DFT results

We ran r2SCAN+rVV10 on orthorhombic Ca2NO3P (space group Pnma) and found that its E_form is -2.71 eV per atom.